DFT results

non-crystalline In–Ga–Zn oxide with [In]:[Ga]:[Zn] = 2:1:2, O atom (bonded to 1 In, 2 Ga and 1 Zn; 3.90 Å from the defect) at an O vacancy (charge +2; the missing O was bonded to 2 In, 1 Ga and 1 Zn; nearest metals Zn at 2.0 Å, Ga at 2.4 Å, In at 2.4 Å, In at 2.4 Å and Zn at 3.2 Å)
functional: LAK on r²SCAN geometries
remark: such values missed their lab check; a learned potential made the glass; includes a lasting rearrangement of the glass; the sign means little, as η is near 1
quadrupole coupling C_Q of ¹⁷O: 2.75 MHz

non-crystalline In–Ga–Zn oxide with [In]:[Ga]:[Zn] = 1:1:4, O atom (bonded to 1 In and 3 Zn; 4.00 Å from the defect) at interstitial H (charge +1; as a hydroxyl; nearest metals Zn at 2.5 Å, Zn at 2.5 Å, Zn at 2.6 Å, Zn at 2.7 Å and Ga at 3.2 Å)
functional: LAK on r²SCAN geometries
remark: such values missed their lab check; a learned potential made the glass
quadrupole coupling C_Q of ¹⁷O: -2.59 MHz

amorphous In-Ga-Zn oxide (In:Ga:Zn = 2:1:3), O atom (bonded to 1 In and 3 Zn; to 1 In, 1 Ga and 2 Zn without the defect; 1.92 Å from the defect) at an O vacancy holding two H (charge +2; as one H on metal and a hydroxyl; the missing O was bonded to 1 In and 3 Zn; nearest metals Zn at 1.7 Å, Zn at 2.2 Å, Zn at 2.2 Å, In at 2.5 Å and Zn at 3.0 Å)
functional: r2SCAN
remark: such values missed their lab check; a learned potential made the glass
quadrupole coupling C_Q of ¹⁷O: 1.65 MHz
field-gradient asymmetry η: 0.30

low-density a-InGaZnO4 model with ρ = 5.24 g·cm⁻³, O atom (bonded to 2 In and 2 Zn at 1.95 to 2.24 Å), defect-free, quenched sample 6
functional: HSE06 on r²SCAN geometries
remark: such values missed their lab check; a learned potential made the glass
quadrupole coupling C_Q of ¹⁷O: 1.86 MHz

non-crystalline In–Ga–Zn oxide with [In]:[Ga]:[Zn] = 1:1:2, O atom (bonded to 1 In, 1 Ga and 1 Zn; 3.74 Å from the defect) at interstitial H (charge -1; as a hydroxyl; nearest metals Ga at 2.3 Å, Zn at 2.4 Å, Zn at 2.5 Å, Ga at 2.6 Å and In at 2.8 Å)
functional: r2SCAN
remark: such values missed their lab check; a learned potential made the glass; metals trap two of the electrons, and in HSE06 such forms are almost never as stable as charge +1; includes a lasting rearrangement of the glass
quadrupole coupling C_Q of ¹⁷O: 5.87 MHz
field-gradient asymmetry η: 0.25

non-crystalline In-Ga oxide of metal composition In:Ga = 1:1, O atom (bonded to 3 In and 1 Ga; 3.20 Å from the defect) at an O vacancy (charge 0; the missing O was bonded to 1 In and 2 Ga; nearest metals Ga at 1.5 Å, Ga at 1.6 Å, In at 2.3 Å, In at 3.5 Å and Ga at 3.6 Å)
functional: HSE06 on r²SCAN geometries
remark: such values missed their lab check; a learned potential made the glass; includes a lasting rearrangement of the glass; the sign means little, as η is near 1
quadrupole coupling C_Q of ¹⁷O: 2.27 MHz

non-crystalline In-Ga oxide of metal composition In:Ga = 3:1, O atom (bonded to 3 In; 3.59 Å from the defect) at an O vacancy holding two H (charge +2; as one H on metal and a hydroxyl; the missing O was bonded to 1 In and 2 Ga; nearest metals In at 1.8 Å, Ga at 1.8 Å, Ga at 2.7 Å, Ga at 2.9 Å and Ga at 3.5 Å)
functional: HSE06 on r²SCAN geometries
remark: such values missed their lab check; a learned potential made the glass
quadrupole coupling C_Q of ¹⁷O: 2.83 MHz

non-crystalline In-Zn oxide of metal composition In:Zn = 1:5, O atom (bonded to 1 In and 3 Zn; 2.80 Å from the defect) at an O vacancy holding two H (charge +2; as one H on metal and a hydroxyl; the missing O was bonded to 1 In and 3 Zn; nearest metals Zn at 1.9 Å, Zn at 2.2 Å, In at 2.3 Å, Zn at 2.8 Å and Zn at 3.1 Å)
functional: LAK on r²SCAN geometries
remark: such values missed their lab check; a learned potential made the glass
quadrupole coupling C_Q of ¹⁷O: 3.09 MHz

non-crystalline In-Zn oxide of metal composition In:Zn = 1:1, O atom (of a hydroxyl; neighbours Zn at 2.08 Å (which has 4 O), Zn at 2.08 Å (4 O), Zn at 2.23 Å (4 O); H at 0.971 Å; 0.97 Å from the defect) at interstitial H (charge +1; as a hydroxyl; nearest metals Zn at 2.5 Å, Zn at 2.6 Å, Zn at 2.6 Å, Zn at 2.7 Å and Zn at 2.7 Å)
functional: LAK on r²SCAN geometries
remark: such values missed their lab check; a learned potential made the glass; the structure isn't a minimum in HSE06; includes a lasting rearrangement of the glass
quadrupole coupling C_Q of ¹⁷O: -5.90 MHz
field-gradient asymmetry η: 0.35

amorphous In-Ga-Zn oxide (In:Ga:Zn = 3:1:2), O atom (bonded to 1 Ga and 2 Zn; 3.00 Å from the defect) at an O vacancy holding one H (charge -1; as H on metal; the missing O was bonded to 2 In and 2 Zn; nearest metals In at 1.3 Å, In at 1.7 Å, In at 2.8 Å, Zn at 3.8 Å and Ga at 3.8 Å)
functional: LAK on r²SCAN geometries
remark: such values missed their lab check; a learned potential made the glass; metals trap two of the electrons, and in HSE06 such forms are almost never as stable as charge +1; the sign means little, as η is near 1
quadrupole coupling C_Q of ¹⁷O: 4.37 MHz

non-crystalline In–Ga–Zn oxide with [In]:[Ga]:[Zn] = 1:3:6, O atom (bonded to 1 Ga and 2 Zn at 1.83 to 1.97 Å), defect-free, quenched sample 1
functional: HSE06 on r²SCAN geometries
remark: such values missed their lab check; a learned potential made the glass
quadrupole coupling C_Q of ¹⁷O: 5.32 MHz

non-crystalline In-Zn oxide of metal composition In:Zn = 1:3, O atom (bonded to 1 In and 3 Zn; 2.70 Å from the defect) at an O vacancy holding one H (charge +1; as H on metal; the missing O was bonded to 3 In and 1 Zn; nearest metals Zn at 2.0 Å, In at 2.1 Å, In at 2.2 Å, In at 2.7 Å and Zn at 2.8 Å)
functional: r2SCAN
remark: such values missed their lab check; a learned potential made the glass; the sign means little, as η is near 1
quadrupole coupling C_Q of ¹⁷O: 2.60 MHz
field-gradient asymmetry η: 0.96

non-crystalline In-Zn oxide of metal composition In:Zn = 2:1, O atom (bonded to 3 In at 2.06 to 2.12 Å), defect-free, quenched sample 2
functional: r²SCAN with semicore states
remark: such values missed their lab check; a learned potential made the glass
quadrupole coupling C_Q of ¹⁷O: 3.88 MHz

non-crystalline In–Ga–Zn oxide with [In]:[Ga]:[Zn] = 5:1:6, O atom (bonded to 1 In and 3 Zn at 1.93 to 2.43 Å), defect-free, quenched sample 2
functional: HSE06 on r²SCAN geometries
remark: such values missed their lab check; a learned potential made the glass
quadrupole coupling C_Q of ¹⁷O: -2.64 MHz

amorphous Ga-Zn oxide (Ga:Zn = 1:5), O atom (bonded to 4 Zn; 3.45 Å from the defect) at an O vacancy (charge +2; the missing O was bonded to 4 Zn; nearest metals Zn at 2.3 Å, Zn at 2.7 Å, Zn at 2.8 Å, Zn at 3.4 Å and Zn at 3.7 Å)
functional: LAK on r²SCAN geometries
remark: such values missed their lab check; a learned potential made the glass; the sign means little, as η is near 1
quadrupole coupling C_Q of ¹⁷O: -1.83 MHz

non-crystalline In–Ga–Zn oxide with [In]:[Ga]:[Zn] = 5:1:3, O atom (bonded to 2 In and 1 Ga; 2.48 Å from the defect) at interstitial H (charge -1; as H on metal; nearest metals In at 2.0 Å, In at 2.0 Å, Zn at 2.4 Å, Zn at 2.8 Å and In at 3.6 Å)
functional: HSE06 on r²SCAN geometries
remark: such values missed their lab check; a learned potential made the glass; usually not the lowest form at this charge
quadrupole coupling C_Q of ¹⁷O: 3.97 MHz